DFT results

| Formula | Space group | Case | Theory | Remark | Result |
|---|---|---|---|---|---|
| SrNa6F8 (strontium sodium fluoride) | R-3, rhombohedral | - | HSE06+BSE | - | exciton binding energy (lowest direct state) 1.586 eV; first bright exciton energy E_X 6.116 eV; n_BSE(589 nm) 1.432 |
| InBN2 | I-42d, tetragonal | - | DFT (PBEsol) | doubtful: two programs disagree under PBEsol | orientationally averaged effective hole mass (harmonic average) 0.489 mₑ |
| Si3GeS4Se4 | P1, triclinic | - | PBEsol+D3(BJ) | doubtful: it includes the strain energy of another functional's geometry | alloy formation enthalpy from the Cc parent compounds GeSSe and SiSSe -1.758 meV/atom |
| Zr4AlN3 (zirconium aluminum nitride) | Pm-3m, cubic | - | hybrid DFT (HSE06) | - | V/N 14 A^3/atom |
| YInF6 (yttrium indium fluoride) | Fm-3m, cubic | - | DFT (PBEsol) | - | heat of formation -3.3 eV per atom |
| NaIrS2 (sodium iridium sulfide) | P3m1, trigonal | - | PET-OMat-S (machine-learned potential) | - | V/N 20 A^3/atom |
| YScAl2N4 (yttrium scandium aluminum nitride) | P2/m, monoclinic | (001) in-plane biaxial strain of +3.6% | DFT (PBEsol) | - | V/N 11 A^3/atom |
| GaAl6As7 (gallium aluminum arsenide) | I-4m2, tetragonal | - | PET-OMat-S (machine-learned potential) | without LO-TO splitting | top zone-centre optical mode 384 1/cm |
| IrCoNi2Si2 (iridium cobalt nickel silicide) | P4mm, tetragonal | cell parameters taken from IrPdNi2Si2 | hybrid DFT (HSE06) | - | net spin moment 0.3 μB per atom |
| PtHf3S3Se5 | P3m1, trigonal | (0001) in-plane biaxial strain of +2%, no out-of-plane cell relaxation | r2SCAN+rVV10 | - | computed band gap E_g 0.6 eV |
| Tl2SiSe3 | P-1 | -0.8% biaxial strain in the (001) plane | DFT (PBEsol) | - | strain energy per atom 0.466 meV/atom; mean in-plane normal stress in the tension-positive convention -0.307 GPa |
| Y4PSbBi2 | P2/m, monoclinic | - | MN15-L | - | DOS near E_F (about ±0.4 eV) 0.188 states/eV per atom |